Calculated properties

compound, case, method, remark, reacting Hf···N separation at the transition state [Å], reacting Hf···W separation at the transition state [Å], reacting N···W separation at the transition state [Å]
clean W(110), "reaction HfCp(NMe2)3 → Hf(C5H5)(NMe2)2* + NMe2* (HfCp(NMe2)3 = (cyclopentadienyl)tris(dimethylamido)hafnium) at a full inhibitor layer of thiophene (bound by thiophene → C4H4S*; 2.7 per nm²), A = 1.48 nm² per cell", r2SCAN+rVV10, other bonds change too, 2.78, 4.58, 2.46